DFT results

Q: What does r2SCAN give for oxygen vacancy (V_O) close to the interface between amorphous ZrO2 and amorphous Al2O3 (a-ZrO2 side, 1.7 Å from interface 2, local coordination 1 Al + 2 Zr, Fermi level at the valence band maximum of a-ZrO2, O2 molecule reference) (remark: one site in one model; not checked against measurements)?
A: The ΔEf, charge state 0 is 6.95 eV.

Q: What does DD-PBE0 give for fluorine substituting for oxygen in amorphous indium gallium zinc oxide (In:Ga:Zn = 1:3:2) (Fermi level at the conduction band edge, reference states ½F2 and ½O2, oxygen site with original nearest neighbors Ga (1.87 Å) and In (2.07, 2.07 Å)) (remark: a learned potential made the glass; not checked against measurements; one site in one model)?
A: The ΔEf (charge +1) is -0.07 eV.

Q: What does HISS give for a substitutional chlorine impurity (Cl_O) in amorphous InGaZnO4 (O site originally coordinated by Ga (1.83 Å) and three In (2.11, 2.18, 2.27 Å), EF at the CBM, referenced to ½Cl2 and ½O2) (remark: a learned potential made the glass; not checked against measurements; one site in one model; the ion has left its site, so it's more like an interstitial near a neutral vacancy; includes a lasting rearrangement of the glass)?
A: The ΔEf (charge -1) is 2.42 eV.

Task: estimate the optB88-vdW//rev-vdW-DF2 result for SiN(C(CH3)(NCH(CH3)2))(CH(CH3)2) adsorbed on the Cu(111) surface (remark: the same calculation in rev-vdW-DF2 missed its lab check).
Answer: ΔEf [CH4(g)/NH3(g)/SiH4(g)/H2(g) reference] 5.52 eV

Q: What does HSE06 (relaxed in HSE06) give for a substitutional fluorine impurity (F_O) in amorphous In2O3 (O site whose first shell was In at 2.05, 2.11, 2.20 and 2.23 Å, electron chemical potential at the CBM, atomic chemical potentials set by ½F2 and ½O2) (remark: a learned potential made the glass; not checked against measurements; one site in one model)?
A: The ΔEf (charge +1) is -1.42 eV.

Task: estimate the rev-vdW-DF2 result for CH3CHCHCH2 adsorbed on Rh(211) (remark: this method missed its lab check).
Answer: formation energy w.r.t. CH4(g) + H2(g) 1.69 eV

Task: estimate the RPBE//rev-vdW-DF2 result for Ru(CH2C(CH)CH2) adsorbed on Ru(10-11) (remark: the same calculation in rev-vdW-DF2 missed its lab check).
Answer: E_form (ref. Ru(s), CH4(g), H2(g)) 4.86 eV

Q: What does RPBE//rev-vdW-DF2 give for CH2CCHC adsorbed on Ir(111) (remark: the same calculation in rev-vdW-DF2 missed its lab check)?
A: The formation energy w.r.t. CH4(g) + H2(g) is 5.06 eV.